Computed values

compound & symmetry & system & method & defect formation energy [eV] \\
\hline
Cd1 O8 Sc4 Zn1 & F-43m & neutral antisite cadmium on the scandium sublattice (Cd_Sc), 28-atom cell, from the pure elements & MACE-MPA-0 (machine-learned potential) & 7.2 \\